DFT results

formula & symmetry & system & method & result \\
\hline
w-AlN & - & Ca–Li defect pair (Ca$_{\mathrm{Al}}$–Li$_{\mathrm{Al}}$), charge 0, spin 1/2, about C1 symmetry, nucleus: N with 1 N at 1.39 Å, 2 Al at 1.95 to 1.96 Å and 1 Li at 1.96 Å, 1.39 Å from the atom with the most spin & DD-PBE0 on HSE06 geometries & isotropic hyperfine parameter A$_{iso}$ of ¹⁴N 14.7 MHz; dipolar hyperfine coupling T of ¹⁴N (A∥ = A$_{iso}$ + 2T) 21.2 MHz; C$_Q$(¹⁴N) -4.30 MHz; Voronoi spin population of the atom 0.399 electrons \\
α-GaN & - & Li–H defect pair (Li$_{\mathrm{Ga}}$–H$_{\mathrm{i}}$), charge +1, spin 1, about Cs symmetry, nucleus: N with 3 Ga at 1.95 to 1.99 Å and 1 Li at 2.05 Å, with the most spin, mean of 2 alike & HSE06 & isotropic hyperfine parameter A$_{iso}$ of ¹⁴N 11.9 MHz; dipolar hyperfine coupling T of ¹⁴N (A∥ = A$_{iso}$ + 2T) 17.3 MHz; C$_Q$(¹⁴N) 4.31 MHz; η$_Q$ 0.05; Voronoi spin population of the atom 0.740 electrons; net s-electron spin within the atom's projector augmented-wave sphere 0.018 electrons \\
h-BN & P63/mmc & Be on B's site next to N on B's site, at the measured lattice, charge 0, spin 1/2, about Cs symmetry, nucleus: N with 1 N at 1.40 Å and 2 B at 1.46 to 1.51 Å, 1.4 Å from the atom with the most spin & PBEsol on HSE06 geometries & isotropic hyperfine parameter A$_{iso}$ of ¹⁴N -1.51 MHz; dipolar hyperfine coupling T of ¹⁴N (A∥ = A$_{iso}$ + 2T) 4.50 MHz; C$_Q$(¹⁴N) 5.27 MHz; Voronoi spin population of the atom 0.080 electrons \\